LDA predicts that a (001) film of TiPSe (about 12 Å thick (on the ordered crystal's own axes), with S for the outermost Se) has a density of states within about 0.2 eV of the Fermi energy of 0.472 states/eV per atom.
GGA-PBEsol gives Hf2TaAu in P4/mmm, No. 123 a lowest zone-center optical phonon frequency (negative if imaginary) of 93.16 cm⁻¹.
r²SCAN predicts that TiRh2Ni in P4/mmm has an average volume per atom of 13.2 Å³ per atom.
GGA-PBEsol predicts that a (10-10)-cut slab of iron diboride (FeB2) (about 10 Å thick, with Ru for the outermost Fe) has a density of states within about 0.2 eV of the Fermi energy of 0.369 states/eV per atom.
HSE12s predicts that the (11-20) surface of Ba2PtCuZn6 in R-3m (9.9 Å film) has an electron work function of 3.28 eV.
v2-sregTM gives the (001) surface plane of Cr6Rh5Pt in Immm, No. 71 (5.6 Å film) (remark: doubtful) a density of states within about 0.2 eV of the Fermi energy of 1.354 states/eV per atom and a spin polarization near EF of 0.48 %.
mBEEF gives a Ga-for-Si substitution in La4Si2Sb in I-42d, No. 122 (1 in 8) a density of states within about 0.4 eV of the Fermi energy of 0.703 states/eV per atom.
LDA gives a Ge-for-As substitution in Al8P6AsSb in Amm2, No. 38 (1 in 4) a calculated maximum gap around the Fermi energy of 0.430 eV and a calculated E_LUMO − E_HOMO of 0.000 eV.
r²SCAN predicts that RbCuO2 in C2/c, No. 15 has a formation energy per atom of -1.14 eV atom⁻¹.
PET-MAD-S 1.6 (machine-learned potential) gives Au5BiS4 in P-1 a formation energy per atom of -0.11 eV atom⁻¹.
HSE predicts that the (001) surface plane of Au5Sn4 in I4/m, No. 87 (4.1 Å film) has a density of states within about 0.2 eV of the Fermi energy of 0.404 states/eV per atom.
HISS gives the (110) surface plane of Y3Ru2Au in P4/mmm, No. 123 (12.0 Å film) a calculated bandgap of 0.00 eV.
r²SCAN+D3(BJ) predicts that a sheet of SnSe5 in C2/m (2 layers) has an energy of cleavage of 0.35 J m-2.
r²SCAN predicts that Sr9Sn3O2 in P-3m1, No. 164 has a formation energy per atom of -1.33 eV atom⁻¹.
GGA-PBEsol gives the (110) surface plane of Sc8C2O in C2/m, No. 12 (16.8 Å film) a density of states within about 0.2 eV of the Fermi energy of 1.181 states/eV per atom.
r²SCAN gives the (11-20) surface plane of NaLuPo2 in R-3m, No. 166 (4.4 Å film) a surface energy γ of 0.37 J m-2.
GGA-PBEsol predicts that LuTeH in P-6m2, No. 187 has a Voigt–Reuss–Hill shear modulus of 62.72 GPa, an E_Hill of 149.2 GPa, an elastic stiffness constant C11 of 151.7 GPa, an elastic stiffness constant C12 of 40.60 GPa, an elastic stiffness constant C13 of 43.86 GPa and an elastic stiffness constant C33 of 161.5 GPa.
r²SCAN+rVV10 gives a neutral S-on-Mg antisite defect in Mg2CrCo3S8 in R-3m, No. 166 (28-atom cell) (remark: not the ground state; doubtful: the moment doesn't fit the electron count, so bands are partly filled on this k-mesh) a total spin magnetic moment of the cell of 6.222 Bohr magnetons and a max. atomic spin moment ms of 2.786 Bohr magnetons.
GGA-PBEsol predicts that the (111) surface plane of DyAl3 in Pm-3m, No. 221 (4.9 Å film) has a density of states within about 0.2 eV of the Fermi energy of 2.303 states/eV per atom, a spin polarization near EF of -67.22 % and a max. atomic spin moment ms of 4.646 Bohr magnetons.
HISS gives the (110) surface plane of Ti2MoAu in Fm-3m, No. 225 (11.1 Å film) an electron work function of 4.65 eV.
PBEsol+SOC gives the (10-10) surface plane of TaCo in P6_3/mmc, No. 194 (4.3 Å film) a density of states within about 0.2 eV of the Fermi energy of 1.434 states/eV per atom, a max. atomic spin moment ms of 0.932 Bohr magnetons and a max. abs. orbital moment on a single atom of 0.083 Bohr magnetons.
N12 gives SnMoO4 in I4_1md, No. 109 (remark: not the ground state) a density of states within about 0.4 eV of the Fermi energy of 0.335 states/eV per atom, a spin polarization near EF of 23.04 % and a max. atomic spin moment ms of 1.534 Bohr magnetons.
GGA-PBEsol predicts that a Cu-for-Pd substitution (site 2 of 4) in Pd9AgSn2 in P4/mmm, No. 123 (1 in 18) has a substitutional energy of 0.22 eV.
r²SCAN+rVV10 gives an Ir-for-Co substitution in fluorite-type cobalt disilicide (1 in 8) a density of states within about 0.4 eV of the Fermi energy of 0.331 states/eV per atom.
HSEsol+SOC gives an As-for-Si substitution (site 4 of 4) in Co5Ni3Si4 in Pm, No. 6 (1 in 8) a density of states within about 0.4 eV of the Fermi energy of 0.377 states/eV per atom.
GGA-PBEsol gives a N-for-O substitution in La3AlO in Pm-3m, No. 221 (1 in 8) a substitutional energy of 2.74 eV.
HSE gives Mg3BN3 in P4/mmm a me* of 0.32 m0.
GGA-PBEsol gives MgZr2Pt in P4mm, No. 99 an average volume per atom of 19.6 Å³ per atom.
GGA-PBEsol predicts that the (110) surface plane of La4YGa5 in P4/mmm, No. 123 (5.2 Å film) has a surface energy γ of 0.94 J m-2.
HSE gives a neutral Al interstitial in La2AlSi in Amm2 (48-atom cell) a density of states within about 0.4 eV of the Fermi energy of 0.621 states/eV per atom.
HSE predicts that a neutral Se vacancy defect (site 6 of 6) in a sheet of Hf3ZrS2Se6 (36-atom cell) has an E_vac − E_CBM of 4.63 eV.
HSE gives Ca2FeIrO6 in C2/m, No. 12 (remark: not the ground state) a density of states within about 0.4 eV of the Fermi energy of 0.045 states/eV per atom, a spin polarization near EF of -42.01 % and a max. atomic spin moment ms of 4.113 Bohr magnetons.